Within r²SCAN, TlO2H (Pnma) is found to have a hole self-trapping energy of 0.17 eV and a depth of the self-trapped hole's level of 0.95 eV.
Within r²SCAN, TiZrBa2O6 (Fm-3m) is found to have a hole self-trapping energy of 0.273 eV and a depth of the self-trapped hole's level of 1.13 eV.
enargite-type Cu3PS4 was studied in r2SCAN+rVV10 (remark: no self-trapped carrier was found), where its hole self-trapping energy equals 0.00 eV.
PaTlO3 (Pm-3m) was studied in r²SCAN (remark: no self-trapped carrier was found), where its hole self-trapping energy equals 0.00 eV.
Mg2CdO3 (Immm) was studied in r²SCAN, where its hole self-trapping energy equals 0.22 eV, its depth of the self-trapped hole's level equals 0.93 eV and its depth of the level of a hole self-trapped on O equals 0.00 eV.
Within r²SCAN, CuPt-ordered Ga0.5Al0.5As (remark: no self-trapped carrier was found) is found to have a hole self-trapping energy of 0.00 eV.
Within r²SCAN, MgGa2SiN4 (Pmn21) is found to have a hole self-trapping energy of 0.13 eV and a depth of the self-trapped hole's level of 0.71 eV.
Within r2SCAN+rVV10, HfZnN2 (P3m1) (remark: no self-trapped carrier was found) is found to have a hole self-trapping energy of 0.00 eV.
Within r²SCAN, SnHfO4 (P2/c) is found to have a hole self-trapping energy of 0.69 eV, a depth of the self-trapped hole's level of 1.89 eV and a depth of the level of a hole self-trapped on O of 1.89 eV.